Task: estimate the HSE06 result for Be<sub>3</sub>HgZn<sub>3</sub>S<sub>7</sub> (R3m).
Answer: volume 18.2 Å^3/atom